Simulation summary

Crystal	Symmetry	System	Functional	Spin magnetic moment in the +2 charge state [Bohr magnetons]	Spin magnetic moment in the +1 charge state [Bohr magnetons]	Spin magnetic moment in the 0 charge state [Bohr magnetons]	Spin magnetic moment in the -1 charge state [Bohr magnetons]	Spin magnetic moment in the -2 charge state [Bohr magnetons]
monoclinic HfO2	P21/c	La on Hf's site next to a vacancy of O	HSE06	1	0	1	0	1